First-principles data

Task: estimate the DFT-PBEsol result for the monoclinic FeLa₂O₂S₂ (010) surface [C2/m] (7.8 Å thick layer).
Answer: ionisation energy 2.84 eV

Task: estimate the DFT (r2SCAN) result for cubic IrCo₃Ti₄Sb₄ [P4̄3m].
Answer: E_f -0.73 eV atom⁻¹

Q: What does PET-MAD-S 1.6+D3(BJ) (machine-learned potential) give for a nanosheet of monoclinic SnGeS₄ [P2/m] (N = 3 layers)?
A: The cleavage energy is 0.34 J m-2.

Task: estimate the PBE0@PBE result for a neutral V_Ge center in a sheet of GeSb₂S₄ (28-atom simulation cell) (remark: doubtful).
Answer: ionisation energy 6.55 eV

Task: estimate the HSE06@PBE result for a sheet of Hf2SnS6 [C2/m] (2 layers).
Answer: ionisation energy 7.13 eV

Task: estimate the HSE06+D3(BJ)-ATM result for the layered perovskite TiLaLiO₄ (100) surface (5.6 Å thick layer).
Answer: calculated band gap Eg 3.30 eV

As measured, Sb2Se3 (Pnma) has an electron affinity of 4.15 eV.
Task: estimate the HSE06+D3(BJ) result for a sheet of Sb2Se3 [Pnma] (1 layer).
Answer: electron affinity (EA) 4.20 eV

Q: What does SevenNet-l3i5 (machine-learned potential) give for a sheet of TaNbS4?
A: The average in-plane Young's modulus of the sheet is 73.32 N/m.

Q: What does DFT-PBE give for a (100) film of VO2 (about 9 Å thick, with Se for the outermost O)?
A: The total magnetic moment per atom is 0.36 μ_B/atom.

Q: What does DFT (r2SCAN) give for monoclinic Al₈In₂P₅Sb₅ [Cm]?
A: The mean atomic volume is 25.6 Å³ per atom.

Task: estimate the MACE-MPA-0 (machine-learned potential) result for a Ga_Ge center in trigonal Ge₂As₂Te₅ [P3̄m1] (site fraction 1/8) (remark: doubtful: it includes the strain energy of another functional's geometry).
Answer: substitutional energy -0.18 eV

Task: estimate the DFT-PBE result for the trigonal TaSiC₂ (112̄0) surface [P3m1] (6.4 Å thick layer).
Answer: N(E) within ~0.2 eV of EF 0.276 states/eV per atom

Task: estimate the DFT-PBE result for HgSnNP [P3m1].
Answer: a-axis length 3.929 Å and unit-cell edge length c 6.533 Å

Q: What does hybrid DFT (HSE06) give for the (100) surface of Al3Sb2P [I-4m2] (4.2 Å film)?
A: The calculated band gap Eg is 1.91 eV.

Q: What does DFT-PBE give for Ag substituting for Pd in PdSeO4 [C2/c] (25% Ag)?
A: The net spin magnetization integrated over the cell is 1 μ_B and the maximum spin magnetic moment on a single atom is 0.394 μ_B.

Task: estimate the PBE+D3(BJ) result for the monoclinic AlInO₃ (001) surface [C2/m] (5.9 Å thick layer).
Answer: calculated direct band gap 1.035 eV